| compound | symmetry | case | functional | remark | result |
|---|---|---|---|---|---|
| Sc3Bi2Se | C2/m | P substituting for Se, 1 in 6 | DFT (r2SCAN) | - | mean density of states in a window of roughly ±0.4 eV centred on EF 0.412 states/eV per atom |
| BaCu | R-3m, #166 | neutral barium-site vacancy, 28-atom simulation cell | hybrid DFT (HSE06) | doubtful: the average over energy may be far from the value at the Fermi level itself, and can even change the other way | mean density of states in a window of roughly ±0.4 eV centred on EF 0.629 states/eV per atom |
| V3Pd5 | Cmmm | - | r²SCAN+D3(BJ) | doubtful: the cells may be in different spin or electronic states, so their differences needn't come from the stated change | mean density of states in a window of roughly ±0.4 eV centred on EF 1.038 states/eV per atom |
| ZrFe6P4 | P-6m2, #187 | neutral iron on the phosphorus site (9-fold site), 33-atom simulation cell | hybrid DFT (HSE06) | - | mean density of states in a window of roughly ±0.4 eV centred on EF 0.232 states/eV per atom |
| TaMo7 | P4/mmm | neutral C interstitial, 32-atom cell | BEEF-vdW | - | mean density of states in a window of roughly ±0.4 eV centred on EF 0.611 states/eV per atom |
| TaNb2Ir | P42/mmc, #131 | - | r²SCAN+D3(BJ) | - | mean density of states in a window of roughly ±0.4 eV centred on EF 0.625 states/eV per atom |
| LaSc2Zn | P4/mmm, #123 | - | optPBE-vdW | - | mean density of states in a window of roughly ±0.4 eV centred on EF 1.308 states/eV per atom |
| YRu2Zn2C | P4/mmm | neutral Y vacancy, 24-atom cell | DFT (r2SCAN) | - | mean density of states in a window of roughly ±0.4 eV centred on EF 0.481 states/eV per atom |
| Ca2MgPt4Si3 | P-4m2, #115 | nickel-for-silicon substitution (4-fold site), sublattice concentration 1/12 | hybrid DFT (HSE06) | - | mean density of states in a window of roughly ±0.4 eV centred on EF 0.386 states/eV per atom |
| LaPdP | P63/mmc, #194 | - | HSE12s | doubtful | mean density of states in a window of roughly ±0.4 eV centred on EF 0.245 states/eV per atom |
| MgTaRu2 | Fm-3m, #225 | hafnium-for-tantalum substitution, 25% Hf substitution | hybrid DFT (HSE06) | - | mean density of states in a window of roughly ±0.4 eV centred on EF 0.549 states/eV per atom |
| NbW2Mo | Fm-3m, #225 | tantalum-for-niobium substitution, 12.5% Ta substitution | MS-B86bl | - | mean density of states in a window of roughly ±0.4 eV centred on EF 0.464 states/eV per atom |
| Heusler TiCo2Al | Fm-3m, #225 | germanium-for-aluminum substitution, sublattice concentration 1/8 | DFT (r2SCAN) | - | mean density of states in a window of roughly ±0.4 eV centred on EF 0.333 states/eV per atom; spin polarization around the Fermi energy 86.09 %; net μ_spin per cell 9 μ_B; largest local spin magnetic moment μ_spin 0.913 μ_B |
| TaW3SSe7 | Cm, #8 | neutral tungsten-site vacancy (next to 2 S and 4 Se), 24-atom simulation cell | HSE06+D3(BJ) | doubtful: the average over energy may be far from the value at the Fermi level itself, and can even change the other way | mean density of states in a window of roughly ±0.4 eV centred on EF 0.214 states/eV per atom |
| MgWPt2 | P4/mmm | neutral Pt-on-Mg antisite, 32-atom cell | r²SCAN+D3(BJ)+SOC | - | mean density of states in a window of roughly ±0.4 eV centred on EF 0.445 states/eV per atom |
| SrPt3P | C2/m, #12 | - | r²SCAN+rVV10+SOC | - | mean density of states in a window of roughly ±0.4 eV centred on EF 0.396 states/eV per atom |
| Zr2GaSb3 | P-4m2, #115 | neutral zirconium on the antimony site (9-fold site), 24-atom simulation cell | SCAN+rVV10 | - | mean density of states in a window of roughly ±0.4 eV centred on EF 0.511 states/eV per atom |
| Hf2TiN3 | P21/m, #11 | carbon-for-nitrogen substitution (next to 5 Hf and 1 Ti), sublattice concentration 1/12 | hybrid DFT (HSE06) | - | mean density of states in a window of roughly ±0.4 eV centred on EF 0.288 states/eV per atom |
| A15 V3Pd | Pm-3n, #223 | silicon-for-palladium substitution, 25% Si substitution | DFT (LDA) | - | mean density of states in a window of roughly ±0.4 eV centred on EF 0.977 states/eV per atom |
| Hf3Ta2Ga3 | P63/mcm, #193 | germanium-for-gallium substitution, sublattice concentration 1/12 | DFT (PBEsol) | - | mean density of states in a window of roughly ±0.4 eV centred on EF 0.508 states/eV per atom |
| SrTiIr | P4/nmm, #129 | molybdenum-for-titanium substitution, sublattice concentration 1/8 | OFR2 | - | mean density of states in a window of roughly ±0.4 eV centred on EF 0.906 states/eV per atom |
| Sc2Pt4AlSi3 | P-4m2, #115 | neutral silicon on the scandium site, 40-atom simulation cell | MS-PBEl | - | mean density of states in a window of roughly ±0.4 eV centred on EF 0.461 states/eV per atom |
| La2Rh4GaSn3 | P-4m2, #115 | neutral tin-site vacancy (5-fold site), 30-atom simulation cell | hybrid DFT (HSE06) | - | mean density of states in a window of roughly ±0.4 eV centred on EF 0.508 states/eV per atom |
| MoSi2-type Cr2Al | - | tantalum-for-chromium substitution, sublattice concentration 1/18 | DFT (r2SCAN) | - | mean density of states in a window of roughly ±0.4 eV centred on EF 0.724 states/eV per atom |
| RuPt12Pd3 | P4/mmm, #123 | neutral platinum-site vacancy (site 4 of 5), 32-atom simulation cell | DFT (PBEsol) | - | mean density of states in a window of roughly ±0.4 eV centred on EF 1.445 states/eV per atom |
| ZrNb2Si2C5 | P3m1, #156 | boron-for-silicon substitution (site 2 of 2), sublattice concentration 1/8 | r²SCAN+SOC | - | mean density of states in a window of roughly ±0.4 eV centred on EF 0.226 states/eV per atom |
| NbW2MoTe8 | P3m1 | neutral Mo-on-W antisite (site 1 of 2), 36-atom cell | rVV10 | - | mean density of states in a window of roughly ±0.4 eV centred on EF 0.347 states/eV per atom |
| AlB2-type titanium diboride | P6/mmm, #191 | cadmium-for-titanium substitution, sublattice concentration 1/8 | DFT (r2SCAN) | - | mean density of states in a window of roughly ±0.4 eV centred on EF 0.174 states/eV per atom |
| Ti5Pd | Cmmm, #65 | - | r²SCAN+SOC | - | mean density of states in a window of roughly ±0.4 eV centred on EF 1.332 states/eV per atom |
| BaSrPd2Pb6 | Amm2 | - | rMS-RPBEl | - | mean density of states in a window of roughly ±0.4 eV centred on EF 0.382 states/eV per atom |
| Mg2Sc2Au2AgZn | P-4m2, #115 | - | DFT (r2SCAN) | - | mean density of states in a window of roughly ±0.4 eV centred on EF 0.494 states/eV per atom |
| TiMo5PtAl | Pmm2, #25 | - | r²SCAN+SOC | - | mean density of states in a window of roughly ±0.4 eV centred on EF 0.901 states/eV per atom |